Computed values

r²SCAN+rVV10 predicts that the reaction N-H* + AlMeCl2 → N-AlCl2* + CH4 (first ligand exchange) on β-Si3N4(0001) with 6.0 NH2 and 6.0 NH per nm² (1.50 nm² cell) (remark: charges from the smooth valence density) has a Bader atomic charge on the reacting N centre at the saddle point of -1.89 e, a Bader atomic charge on the reacting H centre at the saddle point of 0.32 e, a Bader atomic charge on the reacting Al centre at the saddle point of 2.39 e and a Bader atomic charge on the reacting C centre at the saddle point of -0.59 e.